(110) GdS surface in Fm-3m, 3.9 Å thick / DFT-PBEsol (remark: not the ground state; doubtful) / density of electronic states g(E) within roughly 0.2 eV on either side of the Fermi level: 2.276 states/eV per atom / spin polarization ratio near the Fermi energy: -32.63 %
Fe2AsCl in P4mm / DFT (LDA) / density of electronic states g(E) within roughly 0.2 eV on either side of the Fermi level: 0.487 states/eV per atom / average electron speed at the Fermi level: 2.985 10⁵ m/s / spin polarization ratio near the Fermi energy: 29.02 % / largest local magnetic moment (spin contribution): 2.295 μ_B
L11 NiCu in R-3m, (11-20) surface, 6.3 Å film / DFT-PBEsol / density of electronic states g(E) within roughly 0.2 eV on either side of the Fermi level: 1.070 states/eV per atom / spin polarization ratio near the Fermi energy: -52.74 % / largest local magnetic moment (spin contribution): 0.537 μ_B
(10-10) Ti3CN2 surface in P-3m1, 7.8 Å thick / revPBE / density of electronic states g(E) within roughly 0.2 eV on either side of the Fermi level: 0.404 states/eV per atom
(11-20) 3R-CaSi2 surface, 5.7 Å thick / vdW-DF / density of electronic states g(E) within roughly 0.2 eV on either side of the Fermi level: 0.764 states/eV per atom
(110) AuAlGa surface in F-43m, 10.6 Å thick / WC / density of electronic states g(E) within roughly 0.2 eV on either side of the Fermi level: 0.324 states/eV per atom
(100) Pd3Ag surface in I4/mmm, 7.8 Å thick / DFT (LDA) (remark: doubtful) / density of electronic states g(E) within roughly 0.2 eV on either side of the Fermi level: 1.257 states/eV per atom
C40 VSi2 in P6422, (0001) surface, 12.6 Å film / DFT (LDA) / density of electronic states g(E) within roughly 0.2 eV on either side of the Fermi level: 0.788 states/eV per atom / spin polarization ratio near the Fermi energy: -1.64 % / largest local magnetic moment (spin contribution): 0.452 μ_B
Sc2Ni2In in P4/mbm / DFT-r2SCAN (remark: doubtful) / density of electronic states g(E) within roughly 0.2 eV on either side of the Fermi level: 0.552 states/eV per atom
zincblende TaC / DFT (LDA) / density of electronic states g(E) within roughly 0.2 eV on either side of the Fermi level: 0.373 states/eV per atom / average electron speed at the Fermi level: 6.751 10⁵ m/s
AuO2, thin film exposing the (001) face, thickness ≈ 7 Å, Cu substituted for the outermost Au / PBE+D3(BJ) / density of electronic states g(E) within roughly 0.2 eV on either side of the Fermi level: 1.794 states/eV per atom
Y2Sc2Si3 in P-6m2, (11-20) surface, 11.8 Å film / DFT-PBE / density of electronic states g(E) within roughly 0.2 eV on either side of the Fermi level: 0.663 states/eV per atom
(001) Ag2Al3 surface in C2/m, 10.0 Å thick / RPBE / density of electronic states g(E) within roughly 0.2 eV on either side of the Fermi level: 0.401 states/eV per atom
ZrTa2C3 in Pmmn, (010) surface, 4.6 Å film / rev-vdW-DF2 / density of electronic states g(E) within roughly 0.2 eV on either side of the Fermi level: 0.362 states/eV per atom
(001) ZrGe surface in Fm-3m, 5.4 Å thick / DFT-PBE / density of electronic states g(E) within roughly 0.2 eV on either side of the Fermi level: 0.416 states/eV per atom
(100) Ta3WN4 surface in Imm2, 7.3 Å thick / DFT-r2SCAN / density of electronic states g(E) within roughly 0.2 eV on either side of the Fermi level: 0.489 states/eV per atom
Pt2STe in R3m / DFT (LDA) / density of electronic states g(E) within roughly 0.2 eV on either side of the Fermi level: 0.527 states/eV per atom / average electron speed at the Fermi level: 6.576 10⁵ m/s
TiGe2, thin film exposing the (010) face, thickness ≈ 11 Å, Si substituted for the outermost Ge / DFT-PBEsol / density of electronic states g(E) within roughly 0.2 eV on either side of the Fermi level: 0.527 states/eV per atom
Fe2SSe in P4mm / rev-vdW-DF2 / density of electronic states g(E) within roughly 0.2 eV on either side of the Fermi level: 0.631 states/eV per atom / average electron speed at the Fermi level: 2.725 10⁵ m/s
W2Mo in P-3m1, (10-10) surface, 7.7 Å film / DFT (LDA) / density of electronic states g(E) within roughly 0.2 eV on either side of the Fermi level: 0.896 states/eV per atom
tetrataenite (NiFe), (101) face, 6.1 Å thick / DFT-PBEsol / density of electronic states g(E) within roughly 0.2 eV on either side of the Fermi level: 0.916 states/eV per atom / spin polarization ratio near the Fermi energy: -63.44 % / largest local magnetic moment (spin contribution): 2.739 μ_B
(100) PtPdSi surface in I-4m2, 4.0 Å thick / DFT-r2SCAN / density of electronic states g(E) within roughly 0.2 eV on either side of the Fermi level: 0.398 states/eV per atom
(11-20) CoAgAl4 surface in R-3m, 8.3 Å thick / AM05 / density of electronic states g(E) within roughly 0.2 eV on either side of the Fermi level: 0.521 states/eV per atom
(100) WMo3C4 surface in Imm2, 5.8 Å thick / DFT-r2SCAN / density of electronic states g(E) within roughly 0.2 eV on either side of the Fermi level: 0.512 states/eV per atom
(100) ε-HfH2 surface, 3.5 Å thick / DFT-PBEsol / density of electronic states g(E) within roughly 0.2 eV on either side of the Fermi level: 0.508 states/eV per atom
AgCdSb3 in I4mm, sheet, 1 layer / DFT (LDA) / density of electronic states g(E) within roughly 0.2 eV on either side of the Fermi level: 0.375 states/eV per atom
ZrTiN2 in R-3m, (10-10) surface, 4.5 Å film / DFT-PBE / density of electronic states g(E) within roughly 0.2 eV on either side of the Fermi level: 0.495 states/eV per atom
Cu, thin film exposing the (001) face, thickness ≈ 11 Å, Pt substituted for the outermost Cu / revPBE / density of electronic states g(E) within roughly 0.2 eV on either side of the Fermi level: 0.663 states/eV per atom
FeNiB2 in Pmn21 / DFT (LDA) (remark: doubtful) / density of electronic states g(E) within roughly 0.2 eV on either side of the Fermi level: 0.451 states/eV per atom
Ru3Ni in Cmc21, (110) surface, 13.5 Å film / DFT (LDA) / density of electronic states g(E) within roughly 0.2 eV on either side of the Fermi level: 1.323 states/eV per atom
(001) Mg3Ru2 surface in P4132, 7.0 Å thick / DFT-PBE / density of electronic states g(E) within roughly 0.2 eV on either side of the Fermi level: 0.534 states/eV per atom
TiOBr in Pmmn, sheet, 1 layer / vdW-DF-cx / density of electronic states g(E) within roughly 0.2 eV on either side of the Fermi level: 0.509 states/eV per atom